Calculated properties

According to optB88-vdW on rev-vdW-DF2 geometries, an ordered monolayer of the phosphonic acid C11H25O3P (R-PO(OH)2 → RPO3H* + ½ H2, R = undecyl) on bare Rh(111) (remark: not checked against measurements; a small difference, which magnifies errors) has an energy change per molecule added on taking the packing density from 3.22 to 4.02 per nm² (negative if energy is released) of -3.1 eV and an energy change per molecule added on taking the packing density from 4.02 to 4.60 per nm² (negative if energy is released) of -2.9 eV.
According to BEEF-vdW on rev-vdW-DF2 geometries, an ordered monolayer of the phosphonic acid C6H7O3P (R-PO(OH)2 → RPO3H* + H*, R = phenyl, H* on a surface anion) on clean RuO2(110) surface (remark: not checked against measurements; r2SCAN+rVV10's magnetism here may be an artefact; a small difference, which magnifies errors; at one density or more, not every molecule is bonded to the surface; at one density or more, protons moved, so the layer isn't quite the equation's product; at one density or more, without spin, though the layer may be magnetic) has an energy change per molecule added on taking the packing density from 3.40 to 5.10 per nm² (negative if energy is released) of 0.2 eV.
At the optB88-vdW on rev-vdW-DF2 geometries level, an ordered monolayer of the sulfonic acid C18H38O3S (R-SO3H → RSO3* + ½ H2, R = octadecyl) on clean NiAl(110) surface (remark: not checked against measurements; a small difference, which magnifies errors) shows an energy change per molecule added on taking the packing density from 3.46 to 4.33 per nm² (negative if energy is released) of -4.1 eV.
According to BEEF-vdW on rev-vdW-DF2 geometries, an ordered monolayer of the amine C6H7N (R-NH2 → RNH2*, R = phenyl) on clean AlN(10-10) surface (remark: not checked against measurements; a small difference, which magnifies errors; at one density or more, protons moved, so the layer isn't quite the equation's product) has an energy change per molecule added on taking the packing density from 2.59 to 3.24 per nm² (negative if energy is released) of -2.9 eV and an energy change per molecule added on taking the packing density from 3.24 to 4.32 per nm² (negative if energy is released) of -1.6 eV.
At the optB88-vdW on rev-vdW-DF2 geometries level, an ordered monolayer of the amine C12H27N (R-NH2 → RNH2*, R = dodecyl) on clean rutile SnO2 (110) surface (remark: not checked against measurements; sensitive to the slab's thickness; a small difference, which magnifies errors) shows an energy change per molecule added on taking the packing density from 2.33 to 3.11 per nm² (negative if energy is released) of -2.5 eV.
At the optB88-vdW on rev-vdW-DF2 geometries level, an ordered monolayer of the alcohol C8H18O (R-OH → RO* + ½ H2, R = octyl) on bare Au(111) substrate (remark: not checked against measurements; without the herringbone reconstruction; a small difference, which magnifies errors) shows an energy change per molecule added on taking the packing density from 3.92 to 4.58 per nm² (negative if energy is released) of -0.7 eV and an energy change per molecule added on taking the packing density from 4.58 to 5.49 per nm² (negative if energy is released) of 0.1 eV.
According to rev-vdW-DF2, an ordered monolayer of the phosphonic acid C11H23O3P (R-PO(OH)2 → RPO3H* + ½ H2, R = undec-10-enyl) on bare Pt(111) substrate (remark: not checked against measurements; a small difference, which magnifies errors) has an energy change per molecule added on taking the packing density from 3.75 to 4.28 per nm² (negative if energy is released) of -1.4 eV.
According to optB88-vdW on rev-vdW-DF2 geometries, an ordered monolayer of the phosphonic acid C11H25O4P (R-PO(OH)2 → RPO3H* + ½ H2, R = 11-hydroxyundecyl) on bare Ni(111) substrate (remark: not checked against measurements; a small difference, which magnifies errors) has an energy change per molecule added on taking the packing density from 3.21 to 3.85 per nm² (negative if energy is released) of -2.4 eV and an energy change per molecule added on taking the packing density from 3.85 to 4.81 per nm² (negative if energy is released) of -3.4 eV.
According to r2SCAN+rVV10 on rev-vdW-DF2 geometries, an ordered monolayer of the carboxylic acid C5H10O2 (R-COOH → RCOO* + H*, R = butyl, H* on a surface anion) on clean hexagonal La2O3(0001) slab (remark: not checked against measurements; a small difference, which magnifies errors; at one density or more, includes a rearrangement of the surface) has an energy change per molecule added on taking the packing density from 2.99 to 3.74 per nm² (negative if energy is released) of -2.9 eV and an energy change per molecule added on taking the packing density from 3.74 to 4.99 per nm² (negative if energy is released) of -2.0 eV.
According to r2SCAN+rVV10 on rev-vdW-DF2 geometries, an ordered monolayer of the carboxylic acid C11H5F17O2 (R-COOH → RCOO* + H*, R = 1H,1H,2H,2H-perfluorodecyl, H* on a surface anion) on bare rutile TiO2(110) (remark: not checked against measurements; sensitive to the slab's thickness; a small difference, which magnifies errors) has an energy change per molecule added on taking the packing density from 2.09 to 2.61 per nm² (negative if energy is released) of -2.7 eV.
At the BEEF-vdW on rev-vdW-DF2 geometries level, an ordered monolayer of the carboxylic acid C5H10O2 (R-COOH → RCOO* + H*, R = butyl, H* on a surface anion) on adsorbate-free β-phase Ga2O3(010) (remark: not checked against measurements; the uncoated surface has a lower, rebuilt form; a small difference, which magnifies errors) shows an energy change per molecule added on taking the packing density from 1.46 to 2.91 per nm² (negative if energy is released) of -2.0 eV and an energy change per molecule added on taking the packing density from 2.91 to 4.37 per nm² (negative if energy is released) of -1.7 eV.
According to optB88-vdW on rev-vdW-DF2 geometries, an ordered monolayer of the carboxylic acid C5H10O2 (R-COOH → RCOO* + H*, R = butyl, H* on a surface anion) on bare rutile GeO2(110) (remark: not checked against measurements; sensitive to the slab's thickness; a small difference, which magnifies errors) has an energy change per molecule added on taking the packing density from 2.80 to 3.74 per nm² (negative if energy is released) of -1.8 eV.
According to BEEF-vdW on rev-vdW-DF2 geometries, an ordered monolayer of C6H6O (R-OH → RO* + H*, R = phenyl, H* on a surface anion) on clean GaN(10-10) surface (remark: not checked against measurements; a small difference, which magnifies errors) has an energy change per molecule added on taking the packing density from 2.43 to 3.04 per nm² (negative if energy is released) of -2.9 eV and an energy change per molecule added on taking the packing density from 3.04 to 4.06 per nm² (negative if energy is released) of -1.5 eV.
According to BEEF-vdW on rev-vdW-DF2 geometries, an ordered monolayer of the phosphonic acid C6H7O3P (R-PO(OH)2 → RPO3H* + H*, R = phenyl, H* on a surface anion) on clean MgO(100) surface (remark: not checked against measurements; a small difference, which magnifies errors; at one density or more, protons moved, so the layer isn't quite the equation's product; at one density or more, the molecules pull a cation off the surface, and may etch it) has an energy change per molecule added on taking the packing density from 3.25 to 3.79 per nm² (negative if energy is released) of -4.2 eV and an energy change per molecule added on taking the packing density from 3.79 to 4.55 per nm² (negative if energy is released) of -1.7 eV.
At the r2SCAN+rVV10 on rev-vdW-DF2 geometries level, an ordered monolayer of the thiol C18H38S (R-SH → RS* + ½ H2, R = octadecyl) on clean ZrN(100) surface (remark: not checked against measurements; a small difference, which magnifies errors) shows an energy change per molecule added on taking the packing density from 3.18 to 3.82 per nm² (negative if energy is released) of -4.1 eV and an energy change per molecule added on taking the packing density from 3.82 to 4.77 per nm² (negative if energy is released) of -2.6 eV.
At the optB88-vdW on rev-vdW-DF2 geometries level, an ordered monolayer of the phosphonic acid C6H7O3P (R-PO(OH)2 → RPO3* + H2, R = phenyl) on bare Al(111) (remark: not checked against measurements; a thicker slab binds a little more weakly; a small difference, which magnifies errors) shows an energy change per molecule added on taking the packing density from 3.63 to 4.15 per nm² (negative if energy is released) of -4.0 eV.